Simulation summary

monoclinic HfO2 (P21/c), C on O's site next to La on Hf's site, charge 0, spin 1/2, on the O site with 4 Hf at a mean 2.20 Å, about C1 symmetry, nucleus: O with 1 C at 1.40 Å and 3 Hf at 2.21 to 2.38 Å, 1.4 Å from the atom with the most spin by hybrid DFT (HSE06) → net p spin on the atom (in its PAW sphere) 0.149 electrons
theta-Al2O3 (C2/m), Ga on Al's site next to a vacancy of O, charge +1, spin 1/2, on the Al site with 4 O at a mean 1.77 Å and the O site with 3 Al at a mean 1.83 Å, about Cs symmetry, nucleus: O with 3 Al at 1.77 to 1.89 Å, 3.39 Å from the atom with the most spin, mean of 2 alike by hybrid DFT (HSE06) (remark: this charge is never the stable one) → net p spin on the atom (in its PAW sphere) 0.008 electrons